| Compound | Case | Method | Remark | Result |
|---|---|---|---|---|
| thermal ALD of TiSi2 on Si-terminated C54-TiSi2(111) from Ti(CH3CH(CH3)O)4, then SiH3N(CH3)2 | doses: 10 Pa for 2 s then 100 Pa for 10 s, with 5 s purges | a mean-field microkinetic model on RPBE//rev-vdW-DF2 (worse than guessing on published processes) | this model missed its lab check; the model has no sink for the precursor's carbon, so any that stays limits growth; saturation is unsure, as dense layers rebuild the surface; no growth of TiSi2; that may be false, as this functional puts deposition too far uphill | net Si gain per ALD cycle at a substrate temperature of 200 °C 0.00 atoms/nm²; net Ti gain per ALD cycle at a substrate temperature of 200 °C 0.00 atoms/nm²; net Si gain per ALD cycle at a substrate temperature of 300 °C 0.00 atoms/nm²; net Ti gain per ALD cycle at a substrate temperature of 300 °C 0.00 atoms/nm²; net Si gain per ALD cycle at a substrate temperature of 400 °C 0.00 atoms/nm²; net Ti gain per ALD cycle at a substrate temperature of 400 °C 0.00 atoms/nm² |
| WSi2 thermal ALD with alternating WO2Cl2 and SiH3Cl pulses, WO2Cl2 first, on Si-terminated tetragonal WSi2(112) | doses: 10 Pa for 2 s then 100 Pa for 10 s, with 5 s purges | a mean-field microkinetic model on RPBE//rev-vdW-DF2 (worse than guessing on published processes) | this model missed its lab check; some by-products' volatility is assumed; saturation is unsure, as dense layers rebuild the surface; no growth of WSi2, with solid SiO2 favoured; that may be false, as this functional puts deposition too far uphill | net Si gain per ALD cycle at a substrate temperature of 200 °C 0.00 atoms/nm²; net W gain per ALD cycle at a substrate temperature of 200 °C 0.00 atoms/nm² |
| thermal ALD of TaSi2 on its own Si-terminated (10-12) face with Ta(N(CH3)2)5 in the first half-cycle and SiH3Cl in the second | doses: 10 Pa for 2 s then 100 Pa for 10 s, with 5 s purges | a mean-field microkinetic model on optB88-vdW//rev-vdW-DF2 (worse than guessing on published processes) | this model missed its lab check; the model has no sink for the precursor's carbon, so any that stays limits growth; saturation is unsure, as dense layers rebuild the surface; no growth of TaSi2, with solid SiC favoured; that may be false, as this functional puts deposition too far uphill | net Si gain per ALD cycle at a substrate temperature of 200 °C 0.00 atoms/nm²; net Ta gain per ALD cycle at a substrate temperature of 200 °C 0.00 atoms/nm²; net Si gain per ALD cycle at a substrate temperature of 300 °C 0.00 atoms/nm²; net Ta gain per ALD cycle at a substrate temperature of 300 °C 0.00 atoms/nm² |